Calculated properties

We ran r2SCAN+D3(BJ)-ATM on the point defect Hf(Nb) in FKNb₂O₆Sr (Immm) (sublattice concentration 1/8) (remark: doubtful: the moment doesn't fit the electron count, so bands are partly filled on this k-mesh) and found that its net spin magnetic moment per cell is 0.556 Bohr magnetons and its maximum site-projected spin moment is 0.248 Bohr magnetons.
We ran MS0 on the point defect Cr(Mn) (q = 0) in Cr₂MnSe₄ (Fd3̄m) (28 atoms/cell) and found that its net spin magnetic moment per cell is 43 Bohr magnetons and its maximum site-projected spin moment is 4.376 Bohr magnetons.